DFT results

| Compound | Space group | Case | Theory | Remark | Result |
|---|---|---|---|---|---|
| ordered PtGeTe₀.₅Se₀.₅ | P2₁ | - | LDA | doubtful: it includes the strain energy of another functional's geometry | enthalpy of formation -0.4 eV per atom |
| Pb₂SnZnS₄ | Pm | at 2 GPa | LDA | - | electron effective mass m* 0.45 m0 |
| C4H10NO5Re | Pca21 | at 2 GPa | vdW-DF-cx | - | computed bandgap energy 3.7 eV |
| VFe3 | Pm-3n | - | PBEsol+SOC | doubtful | net magnetization 1.3 μ_B/atom |
| Ba3Sc4O9 | R-3 | - | PBEsol | - | electron effective mass m* 0.84 m0 |
| GeTiSe₃ | R3̄ | - | HSE06+D3(BJ) | doubtful: a missing or small moment may come from starting with too little spin, or none | net magnetization 0.0 μ_B/atom |
| Rb₄SnPb₃Br₁₂ | I4/m | - | PBEsol | - | electron effective mass m* 0.20 m0 |
| Gd₂Pd₆In | P3̄m1 | - | SevenNet-0 (machine-learned potential) | - | G_VRH 13.91 GPa; VRH Young's modulus 39.81 GPa; c11 131.2 GPa; c12 87.20 GPa; c13 81.43 GPa; c33 107.9 GPa |
| Ba2TiOS3 | Immm | - | HSE06 | - | computed bandgap energy 1.8 eV |
| ZrCrSi₄C₆ | Pmm2 | -3% uniaxial strain along [001] | PBEsol | - | near-Fermi-level density of states (DOS, window half-width ≈ 0.4 eV) 0.239 states/eV per atom; spin polarization around the Fermi energy 8.92 %; largest atomic spin magnetic moment 0.778 Bohr magnetons; strain energy 7.573 meV atom⁻¹; uniaxial tensile stress (negative in compression) -6.909 GPa |
| Pd₃Fe | P6₃/mmc | - | EAM (force field) | - | lowest zone-center optical phonon frequency (negative if imaginary) 72.46 1/cm |
| Cr₂Hf₂C₃ | C2/m | - | PET-OMat-S (machine-learned potential) | - | B_0 227 GPa |
| CoCu | Pm-3m | at 10 GPa | PET-OMat-S (machine-learned potential) | - | relative enthalpy ΔH vs. the P3̄m1 polymorph 213.3 meV atom⁻¹ |
| RhPtAl₂ | Fm3̄m | - | HSE06 | - | V/N 14 A^3/atom |
| molybdenum diphosphide | Cmc2₁ | +1.6% biaxial strain in the (001) plane | r²SCAN | - | near-Fermi-level density of states (DOS, window half-width ≈ 0.2 eV) 0.174 states/eV per atom; strain energy 8.822 meV atom⁻¹; average in-plane stress (tensile positive) 5.805 GPa |
| Mo₃Au₅ | Pmm2 | - | WC | - | near-Fermi-level density of states (DOS, window half-width ≈ 0.2 eV) 0.498 states/eV per atom |